[r2SCAN+rVV10 shifted to the HSE06 gap] KCrP₂Se₂S₅ (space group C2, No. 5): refractive index at 589 nm for light polarized nearly perpendicular to the ab plane = 2.42, b-axis refractive index at 589 nm = 2.59, index of refraction at 5° to the a-axis for a wavelength of 589 nm = 2.64
[r2SCAN+rVV10 shifted to the HSE06 gap] K₃TbY₂S₆ (space group C2/m, No. 12): refractive index at 589 nm normal to the ab plane = 2.16, b-axis refractive index at 589 nm = 2.28, index of refraction for a-polarized light (589 nm) = 2.28
[r2SCAN+rVV10 shifted to the HSE06 gap] AsSe₂ (space group P2₁, No. 4): b-axis refractive index at 589 nm = 3.72, refractive index at 589 nm at 48° to the c axis = 3.95, index of refraction at 32° to the a-axis for a wavelength of 589 nm = 4.00
[r2SCAN+rVV10 shifted to the HSE06 gap] C₁₁H₁₂N₄O (space group P1̄, No. 2): index of refraction at 18° to the a-axis for a wavelength of 589 nm = 1.56, refractive index at 589 nm at 39° to the c axis = 1.88, real part of the refractive index at 589 nm with the electric field 35° off the b axis = 2.01